First-principles data

formula; symmetry; case; functional; remark; result
ordered W0.5Mo0.5Se0.25Te1.75; P3m1; -; RPBE; -; "computed widest gap near the Fermi level 0.581 eV; computed gap between filled and empty levels 0.581 eV"
alpha-zirconium monosilicide; -; -; DFT (PBE); -; density of states within about 0.4 eV of the Fermi level 0.309 states/eV per atom
ordered Si0.5Ge0.25Sn0.25; P3m1; (11-20)-oriented surface, H-terminated 8.1 Å slab; DFT-LDA; -; electron affinity 3.3 eV
PdPt; C2/m; (100)-oriented surface, 4.6 Å thick layer; DFT (PBEsol); doubtful: it includes the strain energy of another functional's geometry; surface energy 1.9 J/m2